Calculated properties

Within r2SCAN+rVV10, hexagonal Mg(0001) on a trigonal Ta₂C(0001) substrate is found to have a work of interfacial separation of 3.36 J m⁻², a shortest film–substrate distance of 3.02 Å and a contact potential difference Φ(Mg) − Φ(Ta₂C) of -1.17 eV.
rock-salt MgO(100) on a cubic InAs(100) substrate, fit 3 was studied in r2SCAN+rVV10, where its work of interfacial separation equals 0.667 J m⁻², its shortest film–substrate distance equals 2.27 Å and its interfacial dipole equals -1.35 eV.
hexagonal MoSe₂(0001) on a tetragonal BaWO₄(001) substrate was studied in r2SCAN+rVV10, where its work of interfacial separation equals 0.300 J m⁻², its shortest film–substrate distance equals 3.11 Å and its interfacial dipole equals 0.0306 eV.
Within r2SCAN+rVV10, P-43m Cu3VSe4(110) on P63/mmc WS2(0001) is found to have a work of interfacial separation of 0.401 J m⁻², a shortest film–substrate distance of 2.20 Å and an interfacial dipole of 0.388 eV.